r2SCAN+rVV10 predicts that the MnTe(10$\bar{1}$0)/BaTe$_{2}$(112) interface has a work of interfacial separation of 0.62 J m-2, a d$_{min}$ (film–substrate) of 3.01 Å and an interface dipole (ID) of 1.22 eV. r2SCAN+rVV10 gives P42/mnm SnO2(110) on Pn-3m SiC2N4(110) a work of interfacial separation of 0.21 J m-2, a d$_{min}$ (film–substrate) of 2.10 Å and an interface dipole (ID) of 2.65 eV. r2SCAN+rVV10 predicts that the Pd$_{4}$S(110)/PbO(100) interface (remark: this method failed a lab check: work of separation) has a work of interfacial separation of 1.24 J m-2. r2SCAN+rVV10 gives the BP(110)/Zr$_{3}$N$_{4}$(100) interface a work of interfacial separation of 1.44 J m-2, a d$_{min}$ (film–substrate) of 1.53 Å and an interface dipole (ID) of 1.35 eV. r2SCAN+rVV10 predicts that the YRh$_{2}$(110)/La$_{4}$O$_{4}$Se$_{3}$(110) interface (remark: this method failed a lab check: work of separation) has a work of interfacial separation of 2.50 J m-2. r2SCAN+rVV10 gives the Ho(0001)/Ti(0001) interface a work of interfacial separation of 3.26 J m-2, a d$_{min}$ (film–substrate) of 2.90 Å and a work function of the film minus that of the substrate of -1.26 eV. r2SCAN+rVV10 predicts that the Ir(111)/Ti$_{2}$AlC(0001) interface has a work of interfacial separation of 6.31 J m-2, a d$_{min}$ (film–substrate) of 2.48 Å and a work function of the film minus that of the substrate of 0.83 eV. r2SCAN+rVV10 gives the SrTiO$_{3}$(110)/LiO(11$\bar{2}$0) interface a work of interfacial separation of 1.69 J m-2, a d$_{min}$ (film–substrate) of 1.74 Å and an interface dipole (ID) of 1.54 eV. r2SCAN+rVV10 predicts that the ZnSe(100)/LaYO$_{3}$(100) interface has a work of interfacial separation of 0.92 J m-2, a d$_{min}$ (film–substrate) of 1.92 Å and an interface dipole (ID) of 1.41 eV. r2SCAN+rVV10 predicts that NiAl(110)/LaOCl(001) (matlockite type) (remark: this method failed a lab check: a work of adhesion's change between two substrates) has a work of separation (WoS) of 0.29 J m-2, a min(W$_{sep}$, 2γ_metal) of 0.29 J m-2 and an angle of contact of 149 deg. r2SCAN+rVV10 predicts that F-43m ThNiSn(110) on Fm-3m CaF2(110) has a work of interfacial separation of 0.87 J m-2, a d$_{min}$ (film–substrate) of 2.35 Å and an interface dipole (ID) of 1.52 eV. r2SCAN+rVV10 gives the LaN(100)/CuGaS$_{2}$(101) interface a work of interfacial separation of 1.03 J m-2, a d$_{min}$ (film–substrate) of 1.90 Å and an interface dipole (ID) of -1.70 eV. r2SCAN+rVV10 gives Pm-3m NdZn(100) on Pnma CuSbS2(001) (remark: this method failed a lab check: work of separation) a work of interfacial separation of 3.25 J m-2. r2SCAN+rVV10 predicts that the CaCl$_{2}$(010)/Y$_{2}$O$_{3}$(110) interface has a work of interfacial separation of 0.92 J m-2, a d$_{min}$ (film–substrate) of 2.20 Å and an interface dipole (ID) of 2.41 eV. r2SCAN+rVV10 predicts that the ferroelectric orthorhombic HfO$_{2}$(110)/VFeSb(110) interface has a work of interfacial separation of 1.74 J m-2, a d$_{min}$ (film–substrate) of 1.78 Å and an interface dipole (ID) of -1.27 eV. r2SCAN+rVV10 gives the Si(110)/InSb(110) interface a work of interfacial separation of 1.67 J m-2, a d$_{min}$ (film–substrate) of 2.53 Å and an interface dipole (ID) of 0.84 eV. r2SCAN+rVV10 gives AgMg(110)/WB(112) (α-MoB type) a work of separation (WoS) of 2.38 J m-2, a min(W$_{sep}$, 2γ_metal) of 2.18 J m-2, an angle of contact of 0 deg and an interfacial spacing d of 2.00 Å. r2SCAN+rVV10 predicts that Pt(001)/BaO-terminated BaZrO$_{3}$(001) (cubic perovskite type) (remark: this method failed a lab check: a work of adhesion's change between two substrates) has a work of separation (WoS) of 1.35 J m-2, a min(W$_{sep}$, 2γ_metal) of 1.35 J m-2 and an angle of contact of 117 deg. r2SCAN+rVV10 predicts that AgMg(110)/N-terminated Ta$_{2}$N(11$\bar{2}$1) (ε-Fe2N type) has a work of separation (WoS) of 1.57 J m-2, a min(W$_{sep}$, 2γ_metal) of 1.57 J m-2, an angle of contact of 64 deg and an interfacial spacing d of 1.75 Å. r2SCAN+rVV10 gives the CuGaSe$_{2}$(101)/ZnSiAs$_{2}$(101) interface, lattice match 2 a work of separation (WoS) of 0.81 J m-2, a closest approach of atoms across the junction of 2.39 Å and an interfacial dipole step Δ$_{dip}$ of -0.16 eV. r2SCAN+rVV10 predicts that P21/c XeF3(010) on Fm-3m PbSe(100) has a work of interfacial separation of 0.54 J m-2, a d$_{min}$ (film–substrate) of 2.08 Å and an interface dipole (ID) of 2.68 eV. r2SCAN+rVV10 predicts that Cd(0001)/V-terminated VB$_{2}$(0001) (aluminium diboride type) has a work of separation (WoS) of 3.07 J m-2, a min(W$_{sep}$, 2γ_metal) of 0.92 J m-2, an angle of contact of 0 deg and an interfacial spacing d of 2.31 Å. r2SCAN+rVV10 predicts that the Si(111)/Si$_{2}$N$_{2}$O(010) interface has a work of interfacial separation of 2.44 J m-2, a d$_{min}$ (film–substrate) of 1.77 Å and an interface dipole (ID) of -0.27 eV. r2SCAN+rVV10 gives I-4 ZnAl2Se4(001) on P42/nmc HfO2(001) a work of interfacial separation of 0.88 J m-2, a d$_{min}$ (film–substrate) of 1.77 Å and an interface dipole (ID) of 0.82 eV.